{"compound": "Li3PO4(110) covered by Sn(100)", "method": "r²SCAN+rVV10", "remark": "this method failed a lab check: a work of adhesion's change between two substrates", "work of separation [J/m^2]": 0.280, "adhesion energy Wad (capped at twice the metal's surface energy) [J/m^2]": 0.280, "wetting angle [degrees]": 122}
{"compound": "Rh2Ge deposited on SiGe(100)", "method": "DFT-r2SCAN", "interfacial energy [J/m^2]": -0.142}
{"compound": "CoY on a-SiO2", "method": "DFT-r2SCAN", "remark": "a learned potential made the glass", "effective gate work function φm,eff [eV]": 3.06, "work function of the separated electrode [eV]": 2.86, "work of separation with slabs frozen at the interface geometry [J/m^2]": 2.14}
{"compound": "trigonal AlAsO4(01-12) on a SiO2(100) [I-42d] substrate, lattice match 2", "method": "r²SCAN+rVV10 with HSE06 band edges", "valence band offset ΔEv (positive if lower in SiO2) [eV]": -0.0958, "conduction band offset ΔEc (positive if lower in SiO2) [eV]": -1.69}
{"compound": "orthorhombic SrY2O4(001)/cubic KZnF3(110) interface", "method": "r²SCAN+rVV10", "work of separation [J/m^2]": 1.54, "d_min (film–substrate) [Å]": 1.94, "interfacial dipole [eV]": -1.07}
{"compound": "sodium cyanate (NaOCN)", "space_group": "No. 160", "method": "DFT-r2SCAN", "calculated density [g cm⁻³]": 1.94, "ΔE vs. competing phases [meV/atom]": 79, "cohesive energy [eV atom⁻¹]": 5.12, "observed": "density 1.937 g/cm³ (F5_1 type)"}
{"compound": "GeSe on InSe", "method": "r²SCAN+rVV10 with HSE06 band edges", "remark": "this method failed a lab check: barrier for holes", "valence band offset ΔEv (positive if lower in GeSe) [eV]": -1.45}
{"compound": "Ca3AsBr3", "space_group": "No. 221", "method": "DFT-HSE06", "calculated smallest direct gap [eV]": 2.53, "calculated band gap with SOC [eV]": 2.45}
{"compound": "P63/mmc LaSeF(10-14) on Fd-3m Ge(100), fit 4", "method": "r²SCAN+rVV10 with HSE06 band edges", "valence band offset ΔEv (positive if lower in Ge) [eV]": -2.28, "conduction band offset ΔEc (positive if lower in Ge) [eV]": -0.507}
{"compound": "I4122 CdAs2(100) on P63/mmc BN(0001)", "method": "r²SCAN+rVV10", "work of separation [J/m^2]": 0.228, "d_min (film–substrate) [Å]": 3.22, "interfacial dipole [eV]": 1.00}
{"compound": "tetragonal Ba4As2O(001)/orthorhombic Ca2SiO4(100) interface", "method": "r²SCAN+rVV10", "work of separation [J/m^2]": 1.06, "d_min (film–substrate) [Å]": 2.63, "interfacial dipole [eV]": 1.90}
{"compound": "hexagonal CrSb(10-10)/orthorhombic Nd2S3(101) interface", "method": "r²SCAN+rVV10", "d_min (film–substrate) [Å]": 2.56, "interfacial dipole [eV]": 0.994}
{"compound": "KY3F10", "space_group": "Fm-3m", "method": "DFT-r2SCAN", "in-plane strain for the best match to a 4H-SiC(0001) substrate without symmetry breaking [%]": 24.6, "minimum matching area on 4H-SiC(0001) within 2% lattice mismatch [Å²]": 57, "misfit strain for the best simple symmetry-preserving match to 4H-SiC(0001) [%]": 24.6, "in-plane strain for the closest simple match to a 4H-SiC(0001) substrate [%]": 24.6}
{"compound": "tetragonal LaOF(101)/rhombohedral Al2O3(0001) interface", "method": "r²SCAN+rVV10", "work of separation [J/m^2]": 1.63, "d_min (film–substrate) [Å]": 1.78, "interfacial dipole [eV]": -0.779}
{"compound": "I41/amd YSi2(103) on P63/mmc GaSe(0001)", "method": "r²SCAN+rVV10 with HSE06 band edges", "remark": "this method failed a lab check: a barrier's change between two metals on one substrate", "n-SBH [eV]": 0.383, "p-SBH [eV]": 1.41}
{"compound": "cubic LiI(100)/monoclinic Ga2O3(100) interface", "method": "r²SCAN+rVV10", "work of separation [J/m^2]": 0.258, "d_min (film–substrate) [Å]": 2.13, "interfacial dipole [eV]": 0.751}
{"compound": "hexagonal NbN(10-10)/tetragonal Ga2AsP(100) [zincblende (110)] interface", "method": "r²SCAN+rVV10", "remark": "this method failed a lab check: work of separation", "work of separation [J/m^2]": 0.511}
{"compound": "tetragonal ZrO2(100) on a cubic GaN(110) substrate", "method": "r²SCAN+rVV10 with HSE06 band edges", "valence band offset ΔEv (positive if lower in GaN) [eV]": -1.37, "conduction band offset ΔEc (positive if lower in GaN) [eV]": 1.32, "observed": "the interface of GaN with ZrO2: valence band offset 1 eV (GaN's edge is the higher, film, ZrO2 by atomic layer deposition, XPS), conduction band offset 1.2 eV (ZrO2's edge is the higher, film, ZrO2 by atomic layer deposition, XPS)"}
{"compound": "cubic Pt(110)/cubic YbIn(110) interface, lattice match 2", "method": "r²SCAN+rVV10", "work of separation [J/m^2]": 4.45, "d_min (film–substrate) [Å]": 2.68, "ΔΦ (Pt relative to YbIn) [eV]": 1.97}
{"compound": "tetragonal BaHBr(101) on a tetragonal AlGaAs2(100) [zincblende (110)] substrate", "method": "r²SCAN+rVV10 with HSE06 band edges", "valence band offset ΔEv (positive if lower in AlGaAs2) [eV]": -2.42, "conduction band offset ΔEc (positive if lower in AlGaAs2) [eV]": -0.0873}
{"compound": "hexagonal NiSb(10-10) on a cubic C(110) substrate, lattice match 4", "method": "r²SCAN+rVV10 with HSE06 band edges", "remark": "this method failed a lab check: a barrier's change between two metals on one substrate", "n-SBH [eV]": 3.93, "p-SBH [eV]": 1.38}
{"compound": "Pr3Rh2Tl3", "space_group": "No. 189", "method": "DFT-r2SCAN", "bulk modulus [GPa]": 73}
{"compound": "cubic Fe(110)/cubic FeRh(110) interface", "method": "r²SCAN+rVV10", "work of separation [J/m^2]": 5.40, "d_min (film–substrate) [Å]": 2.48, "ΔΦ (Fe relative to FeRh) [eV]": -0.251}
{"compound": "Pm-3m FeNi3(100) on I4/mmm WSi2(001)", "method": "r²SCAN+rVV10", "work of separation [J/m^2]": 4.64, "d_min (film–substrate) [Å]": 2.14, "ΔΦ (FeNi3 relative to WSi2) [eV]": 0.118}
{"compound": "Fe5Ir3", "space_group": "No. 65", "system": "compare: elements", "method": "RPBE", "volume calculated with the RPBE functional [A^3/atom]": 13.63, "RPBE formation energy [eV atom⁻¹]": -0.040, "maximum local magnetic moment (RPBE) [μB]": 3.07}
{"compound": "4H-SiC/a-Y0.6Ti0.4O1.7 interface", "method": "r²SCAN with hybrid band edges", "remark": "a learned potential made the glass", "valence band offset (hole barrier) [eV]": 2.45}
{"compound": "Y3Ge5 deposited on SiGe(100)", "method": "DFT-r2SCAN", "interfacial energy [J/m^2]": 0.619}
{"compound": "P63/mmc AuSn(10-10) on I-42d ZnGeAs2(101)", "method": "r²SCAN+rVV10 with HSE06 band edges", "remark": "this method failed a lab check: a barrier's change between two metals on one substrate", "n-SBH [eV]": 0.648, "p-SBH [eV]": 0.373}
{"compound": "VFeSb", "space_group": "F-43m", "system": "(111) surface", "method": "DFT-r2SCAN", "γ_surf [J/m^2]": 1.58}
{"compound": "tetragonal Ti3Ge(110)/W(110) [Im-3m] interface", "method": "r²SCAN+rVV10", "work of separation [J/m^2]": 4.38, "d_min (film–substrate) [Å]": 2.54, "ΔΦ (Ti3Ge relative to W) [eV]": -1.17}
{"compound": "orthorhombic Sb2S3(100) on a rhombohedral LaAlO3(10-14) substrate", "method": "r²SCAN+rVV10 with HSE06 band edges", "valence band offset ΔEv (positive if lower in LaAlO3) [eV]": 1.85, "conduction band offset ΔEc (positive if lower in LaAlO3) [eV]": -1.61}
{"compound": "monoclinic Nb2O5(100)/hexagonal WSe2(0001) interface", "method": "r²SCAN+rVV10", "work of separation [J/m^2]": 0.403, "d_min (film–substrate) [Å]": 3.06, "interfacial dipole [eV]": 0.365}